First-principles data

- Sr2Pd (Pnma), (001) surface, ending in Sr over Pd, Sr and Sr: r2SCAN meta-GGA outer atoms move out from slab middle (Sr) 0.33 Å
- SrMoSiO5 (C2/c), (1 0 0) facet, top layer O, then O and SrMoSiO, from the bulk band edges: r2SCAN+U ionization energy 4.9 eV
- AlVO4 (P-1), interstitial Al: r2SCAN with HSE06 band edges zero phonon line (electron capture at charge +3) 2.97 eV, relaxation energy (electron capture at charge +3) 1.12 eV, mean phonon energy (electron capture at charge +3) 54 meV, classical barrier to nonradiative capture (electron capture at charge +3) 0.76 eV, emission peak if radiative (electron capture at charge +3) 1.85 eV, emission width at 300 K (electron capture at charge +3) 0.66 eV
- monoclinic HfO2 (P21/c), La on Hf's site next to Sr on Hf's site: HSE06 hybrid DFT (remark: the host may rearrange around La_Hf–Sr_Hf(-1)) net spin moment (charge -1) 0 μB
- CuIn0.75B0.25Se2 (I-42d), random alloy: HSE06 hybrid DFT calculated band gap 1.1 eV
- Cu6As4S9 (P1), As vacancy, site 1a at 0.26 0.75 1.0: HSE06 hybrid DFT (remark: further charges may be stable) transition level above valence band (+1/-1) 0.06 eV, transition level below conduction band (+1/-1) 1.05 eV
- CsN3O4 (Pca21), (0 1 0) facet, top layer Cs, then O, O and N: r2SCAN meta-GGA calculated gap at face 2.75 eV
- MgO, Cl migration by the vacancy mechanism, rock-salt, on O's site, paired with a vacancy of O, charge +3: CCSD(T) embedded in RPA+ (remark: this method missed its lab check) migration barrier (in all three dimensions) 2.15 eV
- LuBiO3 (C2/c), interstitial O, in the growth that favours it most: r2SCAN with HSE06 band edges formation energy with Fermi level at valence band top (charge +2) -0.13 eV, formation energy with Fermi level at valence band top (charge +1) 0.90 eV, formation energy with Fermi level at valence band top (charge 0) 1.52 eV, formation energy with Fermi level at valence band top (charge -1) 3.54 eV, formation energy with Fermi level at valence band top (charge -2) 5.02 eV
- Mg5In5Ga2 (C2/m), (3 1 -3) facet, top layer Mg5In5Ga2, then Mg5In5Ga2: r2SCAN meta-GGA outer atoms move out from slab middle (Mg) -0.06 Å, outer atoms move out from slab middle (Ga) -0.19 Å
- wurtzite AlN, O-for-N substitution: r2SCAN meta-GGA metastable transition level above valence band (+1/0) 4.69 eV, metastable transition level above valence band (0/-1) 4.53 eV
- BaMoO3(SeO3) (P21/c), self-trapped electron polaron: r2SCAN meta-GGA trapping energy 0.66 eV, level below conduction band 1.58 eV, distortion energy 0.92 eV, hopping barrier 0.30 eV